DFT results

1. IOF3 in P212121, Sn substituting for I, 12.5% Sn: r²SCANh calculated largest spacing between adjacent energy levels near the Fermi level 2.550 eV, calculated E_LUMO − E_HOMO 1.897 eV, net μ_spin per cell 1 Bohr magnetons, max. atomic spin moment m_s 0.210 Bohr magnetons
2. wurtzite GaAs in P63mc: r²SCAN50 calculated largest spacing between adjacent energy levels near the Fermi level 3.604 eV, calculated E_LUMO − E_HOMO 3.604 eV [experiment: GaAs (phase not stated): band gap 1.43 eV (near room temperature)]
3. GaAl3Sb4 in Pm, neutral Ga vacancy, cell size N_atoms = 32: HSE06 calculated largest spacing between adjacent energy levels near the Fermi level 1.012 eV, calculated E_LUMO − E_HOMO 0.000 eV
4. Mg2IrInO6 in R3: PBEsol (remark: not the ground state) calculated largest spacing between adjacent energy levels near the Fermi level 1.599 eV, calculated E_LUMO − E_HOMO 0.000 eV
5. SrPS3 in P21/c: DD-PBE0 calculated largest spacing between adjacent energy levels near the Fermi level 4.838 eV, calculated E_LUMO − E_HOMO 4.838 eV
6. Mg3Cd2HgTe6 in Cm: HSE06 calculated largest spacing between adjacent energy levels near the Fermi level 1.759 eV, calculated E_LUMO − E_HOMO 1.759 eV
7. MnRh2S4 in I41/amd, substitutional Pt impurity at the Rh site, 1/8 substitution: r2SCAN calculated largest spacing between adjacent energy levels near the Fermi level 0.540 eV, calculated E_LUMO − E_HOMO 0.000 eV
8. Na2In2SiS6 in Cc, neutral In-on-Na antisite defect (5-fold site), cell size N_atoms = 44: HSE06 calculated largest spacing between adjacent energy levels near the Fermi level 2.312 eV, calculated E_LUMO − E_HOMO 2.312 eV [experiment: undoped Na2In2SiS6 (monoclinic, Cc): band gap 3.27 eV]